Computed values

According to PET-MAD-S 1.6 (machine-learned potential), L12 Ni3Sn (Pm-3m) (remark: without LO-TO splitting) has a top optical phonon of 253 cm-1. At the DFT-r2SCAN level, Ag2AsS3 (Imm2) (remark: without LO-TO splitting) shows a top optical phonon of 354 cm-1. According to DFT-r2SCAN, monoclinic Mg₆Zr₂NbPb₃ (C2/m) has a density of 6.729 g/cm³, a mean distance to the nearest neighbour of 3.073 Å, a lattice constant a of 10.88 Å, a lattice constant b of 6.186 Å, a lattice constant c of 7.647 Å and a β of the conventional cell of 91.22 °. According to MS-B86bl, tetragonal LaRu₂SiAs (I4mm) (+1% biaxial strain parallel to (001), zero out-of-plane strain) has a density of states within about 0.2 eV of the Fermi level of 0.419 states/eV per atom, an energy relative to the unstrained cell of 4.059 meV/atom and a mean in-plane stress, positive in tension of 3.635 GPa. According to HSE06+BSE, tetragonal Y₂TaVO₈ (I4̄m2) has a binding energy of the lowest direct exciton of 1.663 eV, an energy of the lowest bright exciton of 3.753 eV and a refractive index at 589 nm with excitons of 2.049. According to PET-MAD-S 1.6 (machine-learned potential), Pb2ZnSSe2 (P3m1) has an energy of formation of -0.6 eV/atom. At the TM level, tetragonal TiSnO₄ (I4₁md) shows a volume of 11 Å³/atom. According to DFT-PBEsol, orthorhombic NaH₂SI (Pmma) has a transverse speed of sound in a polycrystal of 1.364 km/s and an elastic Debye temperature of 159.1 K. At the WC level, monoclinic Cd₂Zn₂Se₃Te (Pm) (remark: doubtful: it includes the strain energy of another functional's geometry) shows an energy of formation of -0.5 eV/atom. According to DD-RSH-CAM, monoclinic SrC₂N₂Se₂ (C2/c) (lattice parameters set to CaC₂N₂Se₂ values) has a calculated band gap of 5.3 eV. At the SevenNet-0 (machine-learned potential) level, orthorhombic ordered Zr₀.₅Hf₀.₅N (Pmma) shows an energy of formation of -1.7 eV/atom. According to HSEsol, orthorhombic Ta₂PtPd (Cmmm) (+1% isotropic strain within the (001) plane) has a density of states within about 0.2 eV of the Fermi level of 0.468 states/eV per atom, a mean Fermi velocity of 6.739 10⁵ m/s and a mean in-plane stress, positive in tension of 5.529 GPa.